First-principles data

We ran rev-vdW-DF2 on a 3-layer stack of MoSe2 in AbA CaC AcA stacking (sites lettered from the bottom, anions in capitals) (remark: not checked against measurements) and found that its calculated Eg is 1.0 eV.
When the Ruddlesden-Popper phase Sr2TiO4 ((001) film clamped to the lattice of SrMoO3, space group Fmm2) is calculated with G0W0@PBEsol on r2SCAN+rVV10 geometries (remark: not checked against measurements), the calculated Eg is 4.1 eV.
We ran LDA on wurtzite GaN ((0001) film at -1% biaxial strain) (remark: the same calculation in HSE06 missed its lab check) and found that its calculated Eg is 2.2 eV.
When rutile TiO2 with 2 Ga for Ti and 1 O vacancy in 8 formula units (lowest arrangement found, (110) film clamped to the lattice of RuO2, space group P1) is calculated with DD-PBE0 on r2SCAN+rVV10 geometries (remark: not checked against measurements; for one orientation of the dopants), the calculated Eg is 3.5 eV.
When cubic rocksalt (B1) GaN with magnesium and zirconium substituting 12.5% and 12.5% of the cations, respectively (stress-free, Ga36Mg6Zr6N48 SQS supercell, one configuration) is calculated with LDA (remark: the same calculation in HSE06 missed its lab check), the calculated Eg (counting any defect levels) is 1.6 eV.
We ran HSE06 on r2SCAN+rVV10 geometries on germanium-doped ZrO2, monoclinic P21/c polymorph, 6.25% cation-site doping (εxx = εyy = -2% referred to the polar phase's (111) plane, this phase's own lowest-energy orientation, one SQS realization, Zr30Ge2O64) (remark: not checked against measurements; the monoclinic phase is strongly distorted) and found that its calculated Eg (counting any defect levels) is 5.6 eV.
When cubic zinc-blende GaN with 41.7% of the cations substituted by Er (stress-free, Ga28Er20N48 SQS supercell, one configuration) is calculated with HSE06 on r2SCAN+rVV10 geometries (remark: this method missed its lab check; 4f levels left out), the calculated Eg (counting any defect levels) is 2.8 eV.
When Zr-substituted perovskite SrTiO3 (1 Zr on Ti sites per 4 formula units) (coherently strained (110) film, biaxial ε∥ = -2%, P1 symmetry) is calculated with HSE06 on r2SCAN+rVV10 geometries (remark: not checked against measurements; for one orientation of the dopants), the calculated Eg is 3.9 eV.
We ran HSE06 on r2SCAN+rVV10 geometries on tetragonal (P42/nmc) HfO2 co-doped with Al on 12.5% and Ce on 6.25% of the cation sites, with compensating vacancies on 3.12% of the O sites (stress-free, Hf26Al4Ce2O62 SQS supercell, one configuration) (remark: not checked against measurements; the tetragonal cell is distorted, and is tetragonal only on average) and found that its calculated Eg (counting any defect levels) is 3.8 eV.
We ran LDA on tetragonal (P42/nmc) Hf0.5Zr0.5O2 doped with 6.25 at.% Ti (cation basis) (εxx = εyy = +1% referred to the polar phase's (001) plane, this phase's own lowest-energy orientation, one SQS realization, Hf15Zr15Ti2O64) (remark: not checked against measurements; the tetragonal cell is distorted, and is tetragonal only on average) and found that its calculated Eg (counting any defect levels) is 3.5 eV.
When SrTiO3 perovskite (Cc phase under +2% (111) epitaxial strain) is calculated with r2SCAN+rVV10 (remark: not checked against measurements; functionals give different space groups), the calculated Eg is 2.5 eV.
When antipolar o-Hf0.5Zr0.5O2 (Pbca) with Ce substituted at 18.8% of the cation sites (stress-free, Hf13Zr13Ce6O64 SQS supercell, one configuration) is calculated with HSE06 on r2SCAN+rVV10 geometries (remark: not checked against measurements), the calculated Eg (counting any defect levels) is 3.9 eV.
When polar orthorhombic HfO2 (space group Pca2₁) (coherent (nucleation-free) switching through Pbcm, oxygen shifting across the cation planes, (001) film, +1% biaxial strain) is calculated with HSE06 on r2SCAN+rVV10 geometries, the calculated Eg (at the transition state) is 6.0 eV.
When polar orthorhombic ZrO2 (space group 29) with a cation-site Si fraction of 6.25% (stress-free, Zr30Si2O64 SQS supercell, one configuration) is calculated with HSE06 on r2SCAN+rVV10 geometries (remark: not checked against measurements), the calculated Eg (counting any defect levels) is 5.4 eV.
We ran DD-PBE0 on r2SCAN+rVV10 geometries on (Bi, H) co-doped rutile TiO2 (1 Ti-site Bi and 1 interstitial H in 8 f.u.) (space group P1, fully optimized lattice, most stable atomic arrangement found) (remark: not checked against measurements) and found that its calculated Eg is 2.7 eV.
We ran r²SCAN on monoclinic (P21/c) HfO2 with Mg on 3.12% of the cation sites and compensating vacancies on 1.56% of the O sites (clamped to the polar phase's (111) plane at +3% biaxial strain, in its own lowest orientation, one quasi-random Hf31MgO63 cell) (remark: not checked against measurements) and found that its calculated Eg (counting any defect levels) is 4.4 eV.
When (Mg, Hf)-codoped w-Al0.75Sc0.25N with Mg on 2.08% and Hf on 2.08% of cation sites (stress-free, Al34Sc12HfMgN48 SQS supercell, one configuration) is calculated with LDA (remark: the same calculation in HSE06 missed its lab check), the calculated Eg (counting any defect levels) is 3.3 eV.
When rutile TiO2 with 1 Ti replaced by La and 1 by Ta in a supercell of 16 formula units (space group P1, fully optimized lattice, most stable atomic arrangement found) is calculated with HSE06 on r2SCAN+rVV10 geometries (remark: not checked against measurements; the rutile cell is partly reconstructed; the rutile cell can't hold a distortion that may lower it), the calculated Eg is 3.5 eV.
We ran HSE06 on r2SCAN+rVV10 geometries on perovskite SrTiO3 with 1 Sc and 1 Ta both substituting for Ti per 4 formula units (space group P1, fully optimized lattice, most stable atomic arrangement found) (remark: not checked against measurements; its symmetry isn't settled) and found that its calculated Eg is 3.8 eV.
When Pca21 Sr:ZrO2 (6.25% Sr on the cation sublattice, 3.12% compensating V_O on the O sublattice, dopants filling adjacent (001) cation planes in sequence) (Zr30Sr2O62 periodic cell, no epitaxial constraint, relaxed lattice) is calculated with HSE06 on r2SCAN+rVV10 geometries (remark: not checked against measurements), the calculated Eg (counting any defect levels) is 5.1 eV.
When wurtzite Al0.75Sc0.25N with Y on 16.7% of the cation sites ((0001) film at -1% biaxial strain, one quasi-random Al28Sc12Y8N48 cell) is calculated with r²SCAN (remark: the same calculation in HSE06 missed its lab check), the calculated Eg (counting any defect levels) is 3.4 eV.
When a (111) superlattice of perovskite SrTiO3 and BaTiO3 (1 and 3 cation planes in turn, stress-free, space group R3m) is calculated with HSE06 on r2SCAN+rVV10 geometries (remark: not checked against measurements), the calculated Eg is 3.7 eV.
When a 5-layer stack of BN in Ab Ca Bc Cb Ba stacking (registry given bottom first, anions in caps) is calculated with HSE06 on r2SCAN+rVV10 geometries (remark: not checked against measurements), the calculated Eg is 5.6 eV.
We ran HSE06 on r2SCAN+rVV10 geometries on antipolar o-Hf0.5Zr0.5O2 (Pbca) with Ge substituted at 6.25% of the cation sites (εxx = εyy = +3% referred to the polar phase's (111) plane, this phase's own lowest-energy orientation, one SQS realization, Hf15Zr15Ge2O64) (remark: not checked against measurements) and found that its calculated Eg (counting any defect levels) is 5.0 eV.